First-principles data

AlClI2 (space group P1)
functional: r2SCAN+D3(BJ)
formation energy per atom: -1.2 eV per atom

Ac4Se3SBr4 (space group I-42m)
functional: PET-OMat-S (machine-learned potential)
formation energy per atom: -2.1 eV per atom